DFT results

- TiS (titanium(II) sulfide), (11-20)-cut slab, ~8 Å thick, outermost S replaced by Se: BLYP mean density of states in a window of roughly ±0.2 eV centred on E_F 0.873 states/eV per atom, maximum site-projected spin moment 0.011 μ_B